DFT results

| crystal | symmetry | theory | resistivity times mean free path along worst axis [×10⁻¹⁶ Ω m²] |
|---|---|---|---|
| La3ScSb4 | P2/c | r2SCAN+rVV10 | 139 |
| AuRh8B5 | C2/m | DFT-r2SCAN | 16.0 |